Computed values

crystal  symmetry  functional  largest spin moment on one atom [μB]
monoclinic CaV2GeO6  Cc, monoclinic  PBE+U  1.960
monoclinic Rb2InFeO4  P2_1/m, monoclinic  PBE+U  4.150